Simulation summary

oxygen-vacancy–hydrogen complex near the interface of an amorphous SiO2 film on amorphous InGaZnO4 (in the amorphous InGaZnO4, 0.8 Å away from interface 1) was studied in DFT (r2SCAN) (remark: one site in one model; a lower structure may be missing; the passivant doesn't stay bonded at the defect; includes a wider rearrangement of the stack; not checked against measurements), where its binding energy (positive if bound) relative to a free H atom (Fermi level at the VBM of amorphous InGaZnO4) equals 4.88 eV, its binding energy (positive if bound) relative to a free H atom (Fermi level at mid-gap of amorphous InGaZnO4) equals 4.12 eV and its binding energy (positive if bound) relative to a free H atom (Fermi level at the CBM of amorphous InGaZnO4) equals 3.37 eV.
Within HISS, oxygen-vacancy–hydrogen complex near the interface of an amorphous Al2O3 film on amorphous InGaZnO4 (in the amorphous InGaZnO4, 1.5 Å away from interface 1) (remark: one site in one model; a nearby site is lower; a lower state of another sort isn't counted; a lower structure may be missing; the passivant doesn't stay bonded at the defect; not checked against measurements) is found to have a binding energy (positive if bound) relative to a free H atom (Fermi level at the VBM of amorphous InGaZnO4) of 6.40 eV and a binding energy (positive if bound) relative to a free H atom (Fermi level at mid-gap of amorphous InGaZnO4) of 4.62 eV.
N on O's site with added H near the interface of amorphous HfO2 on amorphous InGaZn4O7 (0.5 Å into the amorphous InGaZn4O7 from interface 1) was studied in HISS (remark: one site in one model; its depth differs with its charge; the passivant doesn't stay bonded at the defect; a nearby site is lower; a lower state of another sort isn't counted; includes a wider rearrangement of the stack; not checked against measurements), where its binding energy (positive if bound) relative to a free H atom (Fermi level at the VBM of amorphous InGaZn4O7) equals 8.43 eV and its binding energy (positive if bound) relative to a free H atom (Fermi level at mid-gap of amorphous InGaZn4O7) equals 5.03 eV.
Within HISS, a Si dangling bond (backed by two O and one Si) with added H near the interface of SiO2 on Si(110) (in the amorphous SiO2, 1.4 Å away from interface 1) (remark: one site in one model; a lower structure may be missing; the same calculation in HSE06 missed its lab check) is found to have a binding energy (positive if bound) relative to a free H atom (charge 0 before and after) of 3.89 eV, a binding energy (positive if bound) relative to a free H atom (Fermi level at the VBM of Si) of 3.12 eV, a binding energy (positive if bound) relative to a free H atom (Fermi level at mid-gap of Si) of 3.82 eV and a binding energy (positive if bound) relative to a free H atom (Fermi level at the CBM of Si) of 3.89 eV.